Calculated properties

Task: estimate the DFT-r2SCAN result for NbVO5 (space group Pmn21) (+0.8% biaxial strain in the (001) plane) (remark: without LO-TO splitting).
Answer: highest zone-center phonon frequency 997 cm-1

Q: What does HSE06+D3 give for AgBS2 (space group C2/c) (remark: without LO-TO splitting)?
A: The highest zone-center phonon frequency is 843 cm-1.